| Compound | Space group | System | Functional | Result |
|---|---|---|---|---|
| Bi2PbTe4 | R-3m | temperature: 300 | r2SCAN+rVV10 | four-phonon contribution to the total scattering rate of heat-carrying phonons at 300 K (BTE, r2SCAN) 8.9 %; Λ at κ_cum/κL = 0.5 (r2SCAN phonon BTE, 300 K) 31.2 nm |
| CsCuGeSe3 | P4cc | temperature: 300 | DFT-r2SCAN | four-phonon contribution to the total scattering rate of heat-carrying phonons at 300 K (BTE, r2SCAN) 17.9 %; Λ at κ_cum/κL = 0.5 (r2SCAN phonon BTE, 300 K) 2.9 nm |
| In4Te2S | Pnnm | temperature: 300 | r2SCAN+rVV10 | four-phonon contribution to the total scattering rate of heat-carrying phonons at 300 K (BTE, r2SCAN) 20.0 %; Λ at κ_cum/κL = 0.5 (r2SCAN phonon BTE, 300 K) 10.6 nm |
| TcZnO3 | Pca2_1 | temperature: 300 | DFT-r2SCAN | four-phonon contribution to the total scattering rate of heat-carrying phonons at 300 K (BTE, r2SCAN) 15.8 %; Λ at κ_cum/κL = 0.5 (r2SCAN phonon BTE, 300 K) 34.7 nm |
| BiMnLaO | P4/nmm | temperature: 300 | DFT-r2SCAN | four-phonon contribution to the total scattering rate of heat-carrying phonons at 300 K (BTE, r2SCAN) 7.0 %; Λ at κ_cum/κL = 0.5 (r2SCAN phonon BTE, 300 K) 30.5 nm |
| Mn3Rb2S4 | Ibam | temperature: 300 | r2SCAN+rVV10 | four-phonon contribution to the total scattering rate of heat-carrying phonons at 300 K (BTE, r2SCAN) 14.0 %; Λ at κ_cum/κL = 0.5 (r2SCAN phonon BTE, 300 K) 16.9 nm |
| MoBe2O4 | Pnma | temperature: 300 | DFT-r2SCAN | four-phonon contribution to the total scattering rate of heat-carrying phonons at 300 K (BTE, r2SCAN) 6.8 %; Λ at κ_cum/κL = 0.5 (r2SCAN phonon BTE, 300 K) 26.2 nm; lattice thermal conductivity enhancement on isotopic purification at 300 K (r2SCAN) 2.0 % |
| ScAl2V8B11O33 | R32 | temperature: 300 | DFT-r2SCAN | four-phonon contribution to the total scattering rate of heat-carrying phonons at 300 K (BTE, r2SCAN) 2.6 %; Λ at κ_cum/κL = 0.5 (r2SCAN phonon BTE, 300 K) 49.5 nm |
| Gd3PSe3 | Pm-3m | temperature: 300 | DFT-r2SCAN | four-phonon contribution to the total scattering rate of heat-carrying phonons at 300 K (BTE, r2SCAN) 9.1 %; Λ at κ_cum/κL = 0.5 (r2SCAN phonon BTE, 300 K) 46.2 nm |
| Cu3V4WO16 | P-1 | temperature: 300 | DFT-r2SCAN | four-phonon contribution to the total scattering rate of heat-carrying phonons at 300 K (BTE, r2SCAN) 8.1 %; Λ at κ_cum/κL = 0.5 (r2SCAN phonon BTE, 300 K) 11.5 nm |
| PtI2 | Cmce | temperature: 300 | r2SCAN+rVV10 | four-phonon contribution to the total scattering rate of heat-carrying phonons at 300 K (BTE, r2SCAN) 11.4 %; Λ at κ_cum/κL = 0.5 (r2SCAN phonon BTE, 300 K) 36.0 nm |
| iseite (Mo3Mn2O8) | - | temperature: 300 | DFT-r2SCAN | four-phonon contribution to the total scattering rate of heat-carrying phonons at 300 K (BTE, r2SCAN) 2.8 %; Λ at κ_cum/κL = 0.5 (r2SCAN phonon BTE, 300 K) 70.6 nm |
| AuBe4Cu9Si4B2S20 | I-4 | temperature: 300 | DFT-r2SCAN | four-phonon contribution to the total scattering rate of heat-carrying phonons at 300 K (BTE, r2SCAN) 14.8 %; Λ at κ_cum/κL = 0.5 (r2SCAN phonon BTE, 300 K) 16.9 nm |
| Sn2Ag3Ge3P6 | I-43m | temperature: 300 | r2SCAN+rVV10 | four-phonon contribution to the total scattering rate of heat-carrying phonons at 300 K (BTE, r2SCAN) 12.6 % |
| PdF2 | Pa-3 | temperature: 300 | DFT-r2SCAN | four-phonon contribution to the total scattering rate of heat-carrying phonons at 300 K (BTE, r2SCAN) 11.1 %; Λ at κ_cum/κL = 0.5 (r2SCAN phonon BTE, 300 K) 29.0 nm |
| Heusler alloy TiRu2Ge | - | temperature: 300 | r2SCAN+rVV10 | four-phonon contribution to the total scattering rate of heat-carrying phonons at 300 K (BTE, r2SCAN) 8.2 %; Λ at κ_cum/κL = 0.5 (r2SCAN phonon BTE, 300 K) 30.2 nm; κL enhancement of the isotopically pure crystal over natural abundance at 300 K in r2SCAN with van der Waals interactions 28.1 % |